Simulation summary

Pt$_{14}$CrTa (#123) was studied in DFT-r2SCAN, where its states at Fermi level with spin-orbit coupling equals 0.96 per eV per atom and its cohesive energy with spin-orbit coupling equals 5.49 eV/atom.
Within DFT-r2SCAN, Zr3IrCu2Al3 (P-62m) is found to have a states at Fermi level with spin-orbit coupling of 0.74 per eV per atom and a cohesive energy with spin-orbit coupling of 5.30 eV/atom.